First-principles data

Experimentally, bulk Mo2C (phase not stated) has a band gap of 0 eV (a metal, no gap). trigonal dimolybdenum carbide (10$\bar{1}$0) (space group #162) (18.0 Å thick layer) was studied in vdW-DF-cx, where its theoretical E$_{gap}$ equals 0.00 eV.